| formula | symmetry | case | method | N(E) within ~0.2 eV of E_F [states/eV per atom] | average Fermi velocity [10⁵ m/s] |
|---|---|---|---|---|---|
| ScVC2 | R-3m | +1.5% biaxial strain in the (0001) plane, other dimensions held | r2SCAN+rVV10 | 0.199 | 4.364 |